First-principles data

Formula & Space group & System & Theory & Calculated bandgap [eV] \\
\hline
YCd₂AsO₆ & R3, rhombohedral & with the lattice vectors of YCd₂SbO₆ & DFT-HSE06 & 2.99 \\